We ran DFT-r2SCAN on NbNiGa (space group F-43m) and found that its electrons per atom (filled shells, Nb 4d) is 4.2, its band centre from the valence band top (filled shells, Nb 4d) is -2.36 eV, its electrons per atom (filled shells, Ni 3d) is 8.7, its band centre from the valence band top (filled shells, Ni 3d) is -2.76 eV, its electrons per atom (filled shells, Ga 4s) is 1.1 and its band centre from the valence band top (filled shells, Ga 4s) is -6.92 eV.

When C2H3CuN4 (space group P21/c) is calculated with r²SCAN+rVV10, the electrons per atom (filled shells, Cu 3d) is 9.7, the band centre from the valence band top (filled shells, Cu 3d) is -0.97 eV, the electrons per atom (filled shells, C 2p) is 2.0, the band centre from the valence band top (filled shells, C 2p) is -6.69 eV, the electrons per atom (filled shells, N 2p) is 3.6 and the band centre from the valence band top (filled shells, N 2p) is -6.05 eV.

We ran DFT-r2SCAN on Ba2Ag2TeSF2 (space group P4mm) and found that its electrons per atom (filled shells, Te 5p) is 5.1, its band centre from the valence band top (filled shells, Te 5p) is -2.05 eV, its electrons per atom (filled shells, S 3p) is 5.2, its band centre from the valence band top (filled shells, S 3p) is -2.44 eV, its electrons per atom (filled shells, F 2p) is 5.7 and its band centre from the valence band top (filled shells, F 2p) is -5.20 eV.

We ran DFT-r2SCAN on Ca2AgSn5 (space group I-42m) and found that its electrons per atom (filled shells, Ag 4d) is 9.8, its band centre from the Fermi level (filled shells, Ag 4d) is -4.99 eV, its electrons per atom (filled shells, Sn 5s) is 1.7, its band centre from the Fermi level (filled shells, Sn 5s) is -7.09 eV, its electrons per atom (filled shells, Sn 5p) is 2.9 and its band centre from the Fermi level (filled shells, Sn 5p) is -2.74 eV.